Q: What does HLE17 give for the (110) facet of AlCuIrNb (F-43m) (6.5 Å film)?
A: The work function is 4.90 eV.

Task: estimate the AM05 result for the (100) facet of BaGa2GeIn (C2) (7.2 Å film).
Answer: work function 3.38 eV